Calculated properties

Hf₂TiN (#65) / r²SCAN+SOC / formation enthalpy: -0.9 eV per atom
ordered AlAs₀.₆P₀.₄ (#160) / DFT (r2SCAN) / formation enthalpy: -0.7 eV per atom
Sn4SiGe5 (R3m) / DFT (r2SCAN) / formation enthalpy: 0.1 eV per atom
ordered W₀.₅Mo₀.₅Rh (#65) / DFT (LDA) / formation enthalpy: -0.2 eV per atom
Mo4GeSn3 (P-6m2) / rev-vdW-DF2 (remark: doubtful: it includes the strain energy of another functional's geometry) / formation enthalpy: 0.3 eV per atom
SnHgZn₃S₃Te₂ (#8) / DFT (r2SCAN) / formation enthalpy: -0.5 eV per atom
LiMgPtSn (#216) / revTPSS / formation enthalpy: -0.7 eV per atom
Zr₂Ti₂SiGe (#74) / DFT (r2SCAN) / formation enthalpy: -0.8 eV per atom
Ba₂AgCuAs₂ (#187) / MS1 / formation enthalpy: -0.8 eV per atom
P₄O₂S₂TeSe (#8) / rVV10 / formation enthalpy: -0.4 eV per atom
Zr₆CN₅ (#123) / DFT-PBEsol / formation enthalpy: -1.8 eV per atom
Na₂CaSnSTe₃ (#8) / DFT (r2SCAN) / formation enthalpy: -1.0 eV per atom
Sr₂TlInBr₂Cl₄ (#1) / DFT (r2SCAN) / formation enthalpy: -2.0 eV per atom
SbTeO (#139) / r²SCAN+D3(BJ)-ATM / formation enthalpy: -0.6 eV per atom
TaPt (#129) / DFT (LDA) (remark: doubtful: it includes the strain energy of another functional's geometry) / formation enthalpy: -0.6 eV per atom
TaNb5Cd3Ag (Amm2) / DFT (LDA) (remark: doubtful: it includes the strain energy of another functional's geometry) / formation enthalpy: 0.1 eV per atom
ReAlSi (#107) / DFT (r2SCAN) / formation enthalpy: -0.5 eV per atom
BaSr₂SnC (#123) / DFT (LDA) / formation enthalpy: 0.0 eV per atom
ZnAl₄As₄S (#160) / DFT (LDA) / formation enthalpy: -0.6 eV per atom
CaMg₂Pt₃ (#123) / PET-OMat-S (machine-learned potential) / formation enthalpy: -0.8 eV per atom
Ti₂Ni₂Ga (#65) / DFT-PBEsol / formation enthalpy: -0.5 eV per atom
Pd₄Si (#65) / hybrid DFT (HSE06) / formation enthalpy: -0.6 eV per atom
HfSnO (#156) / RPA@r²SCAN (remark: doubtful: it includes the strain energy of another functional's geometry) / formation enthalpy: -1.5 eV per atom
CsRbHfBr₆ (#82) / DFT (LDA) (remark: doubtful: it includes the strain energy of another functional's geometry) / formation enthalpy: -2.0 eV per atom
La₂N (#123) / hybrid DFT (HSE06) (remark: doubtful: it includes the strain energy of another functional's geometry) / formation enthalpy: -0.8 eV per atom
BaSrMgAs2 (Cmc21) / DFT (r2SCAN) / formation enthalpy: -1.3 eV per atom
CdPSeS2 (C2/m) / r²SCAN+D4 / formation enthalpy: -0.5 eV per atom
ScZrAl₄ (#216) / hybrid DFT (HSE06) / formation enthalpy: -0.6 eV per atom
SrLa2ZnO5 (I4/mcm) / DFT (r2SCAN) / formation enthalpy: -3.0 eV per atom
CaRh4P3 (P4/mmm) / DFT (r2SCAN) / formation enthalpy: -1.0 eV per atom
BeCdSnSiP₄ (#82) / DFT-PBEsol / formation enthalpy: -0.2 eV per atom
ZrPtIn (P63/mmc) / r²SCAN+rVV10 / formation enthalpy: -0.9 eV per atom